{"formula": "SrAu4CuGa2", "sg": "R-3m", "case": "Li_Cu defect, 1 of 4 replaced", "xc": "SOGGA", "remark": "doubtful: it includes the strain energy of another functional's geometry", "substitution energy [eV]": -1.12}
{"formula": "VMo3", "sg": "Fm-3m", "case": "Nb_V defect, 1 of 8 replaced", "xc": "DFT-HSE06", "substitution energy [eV]": 0.23}
{"formula": "Bi3TaO7", "sg": "C2221", "case": "W_Ta defect, 1 of 4 replaced", "xc": "DFT-PBEsol", "substitution energy [eV]": 3.31}
{"formula": "L12 Au3Cu", "case": "Ni_Au defect, 1 of 24 replaced", "xc": "DFT-HSE06", "remark": "doubtful: it includes the strain energy of another functional's geometry", "substitution energy [eV]": 0.37}